Crystal; Method; Nearest surface Mo distance from adsorbate N [Å]; Longest C–C bond in the adsorbed species [Å]; Adsorbate C–N bond length [Å]
(CH3)3CNH2_ads on molybdenum (110); rev-vdW-DF2; 2.33; 1.53; 1.51